a-Si3N4 with 4.3 NH2/nm² and 4.3 NH/nm², MoCl5 adsorbed on a full inhibitor layer of acetylacetone (enol) (bound by Hacac + NH2* → C5H7O2* + NH3; 3.4 per nm²), 1.16 nm² supercell, gas pressure 10 Pa by transition-state theory on optB88-vdW//r2SCAN+rVV10 (remark: not checked against measurements; one patch of a glass that a learned potential made; the slab has a lower form; with estimated vibrations) → log10 θ_mol,eq (fractional, non-reactive) at 400 °C -3.8
a-Al2O3 with an OH site density of 7.2 sites/nm², dicarbonyl(methylcyclopentadienyl)(nitrosyl)molybdenum adsorbed on a full inhibitor layer of acetic acid (bound by AcOH + OH* → C2H3O2* + H2O; 5.4 per nm²), less one molecule per cell,, 1.11 nm² supercell, gas pressure 10 Pa by transition-state theory on HSE06-D3(BJ)//r2SCAN+rVV10 (remark: not checked against measurements; one patch of a glass that a learned potential made; the reference layer relaxed to a lower form; the slab has a lower form; with estimated vibrations) → log10 θ_mol,eq (fractional, non-reactive) at 250 °C -5.5
clean tungsten (110) surface, HfCl4 adsorbed on a full inhibitor layer of 2,2,6,6-tetramethyl-3,5-heptanedione (enol) (bound by Hthd → C11H19O2* + ½ H2; 1.3 per nm²), 1.48 nm² supercell, gas pressure 10 Pa by transition-state theory on rev-vdW-DF2//r2SCAN+rVV10 (remark: not checked against measurements; it binds more strongly between the inhibitors; rates may be too high at low temperature; with estimated vibrations) → log10 θ_mol,eq (fractional, non-reactive) at 250 °C -9.0
clean copper (111) surface, tricarbonyl(trimethylenemethane)ruthenium adsorbed on a full inhibitor layer of ethanethiol (bound by EtSH → C2H5S* + ½ H2; 6.1 per nm²), 1.48 nm² supercell, gas pressure 10 Pa by transition-state theory on rev-vdW-DF2//r2SCAN+rVV10 (remark: not checked against measurements; with estimated vibrations) → log10 θ_mol,eq (fractional, non-reactive) at 250 °C -12.0
clean ruthenium (0001) surface, RuO4 adsorbed on a full inhibitor layer of (dimethylamino)trimethylsilane (bound by SiMe3(NMe2) → SiC5H14N* + ½ H2; 1.9 per nm²), 1.57 nm² supercell, gas pressure 10 Pa by transition-state theory on optB88-vdW//r2SCAN+rVV10 (remark: not checked against measurements; the inhibitors move aside, over an unknown barrier; with estimated vibrations) → log10 θ_mol,eq (fractional, non-reactive) at 250 °C 0.0
amorphous SiO2 with 4.1 OH per nm², ethanethiol adsorbed, 1.45 nm² cell, gas at 10 Pa by transition-state theory on optB88-vdW//r2SCAN+rVV10 (remark: not checked against measurements; one patch of a glass that a learned potential made; the slab has a lower form) → log10 θ_mol,eq (fractional, non-reactive) at 250 °C -3.4
clean molybdenum (110) surface, butylphosphonic acid adsorbed, 1.12 nm² supercell, gas pressure 10 Pa by transition-state theory on r2SCAN+rVV10 → log10 θ_mol,eq (fractional, non-reactive) at 250 °C 0.0
a-Ta2O5 with an OH site density of 4.7 sites/nm², MoCl5 adsorbed on a full inhibitor layer of aniline (bound by aniline + OH* → C6H6N* + H2O; 3.9 per nm²), 1.27 nm² supercell, gas pressure 10 Pa by transition-state theory on HSE06-D3(BJ)//r2SCAN+rVV10 (remark: not checked against measurements; its electronic state is in doubt; one patch of a glass that a learned potential made; the adsorbed precursor is ionized, so this holds only at about one per cell; the slab has a lower form; with estimated vibrations) → log10 θ_mol,eq (fractional, non-reactive) at 400 °C -5.8
clean (100)-oriented TiN surface, bis(cyclopentadienyl)ruthenium adsorbed on a full inhibitor layer of bis(dimethylamino)dimethylsilane (bound by SiMe2(NMe2)2 → SiC4H12N* + C2H6N*; 1.1 per nm²), 1.78 nm² supercell, gas pressure 10 Pa by transition-state theory on rev-vdW-DF2//r2SCAN+rVV10 (remark: not checked against measurements; its electronic state is in doubt; with estimated vibrations) → log10 θ_mol,eq (fractional, non-reactive) at 250 °C -8.1
amorphous HfO2 with 6.7 OH per nm², H2O adsorbed on a full inhibitor layer of pyrrole (bound by pyrrole + OH* → C4H4N* + H2O; 3.3 per nm²), 1.19 nm² cell, gas at 10 Pa by transition-state theory on HSE06-D3(BJ)//r2SCAN+rVV10 (remark: r2SCAN+rVV10 missed its lab check on layers' densities and losses; one patch of a glass that a learned potential made) → log10 θ_mol,eq (fractional, non-reactive) at 250 °C -3.2
AlN(0001) slab in which three of every four top aluminum atoms carry NH2 and the fourth carries NH3, tricarbonyl(1,3-cyclohexadiene)ruthenium adsorbed, 1.00 nm² supercell, gas pressure 10 Pa by transition-state theory on HSE06-D3(BJ)//r2SCAN+rVV10 (remark: not checked against measurements; the polar slab has an unscreened field) → log10 θ_mol,eq (fractional, non-reactive) at 250 °C -8.6
hydroxylated monoclinic ZrO2(-111), with 4.5 bridging OH per nm², HfCl4 adsorbed on a full inhibitor layer of butanethiol (bound by BuSH + OH* → C4H9S* + H2O; 3.0 per nm²), 1.33 nm² cell, gas at 10 Pa by transition-state theory on optB88-vdW//r2SCAN+rVV10 (remark: not checked against measurements; with estimated vibrations) → log10 θ_mol,eq (fractional, non-reactive) at 250 °C 0.0
amorphous InGaZnO4 with 6.9 OH per nm², tricarbonyl(trimethylenemethane)ruthenium adsorbed on a full inhibitor layer of (dimethylamino)trimethylsilane (bound by SiMe3(NMe2) + H* → SiC3H9* + C2H7N; 3.4 per nm²), 1.16 nm² cell, gas at 10 Pa by transition-state theory on optB88-vdW//r2SCAN+rVV10 (remark: not checked against measurements; one patch of a glass that a learned potential made; the slab has a lower form; with estimated vibrations) → log10 θ_mol,eq (fractional, non-reactive) at 250 °C -9.1
wurtzite CoO(0001) with 5.7 bridging OH per nm² (a model of cobalt's native oxide), bis(ethylcyclopentadienyl)ruthenium adsorbed on a full inhibitor layer of butanethiol (bound by BuSH + OH* → C4H9S* + H2O; 5.7 per nm²), less one molecule per cell,, 1.40 nm² cell, gas at 10 Pa by transition-state theory on optB88-vdW//r2SCAN+rVV10 (remark: not checked against measurements; this method nearly closes the oxide's gap; with estimated vibrations) → log10 θ_mol,eq (fractional, non-reactive) at 250 °C -7.4